The Y-H pair (Y_La–Hᵢ) in hexagonal lanthanum(III) oxide in P3̄m1 (charge state -1, Cs symmetry) was studied in RPBE at r2SCAN's lattice, where its H–O separation averaged over 6 neighbours of the defect's hydrogen atom (70-site supercell, single-k-point sampling) equals 2.572 Å.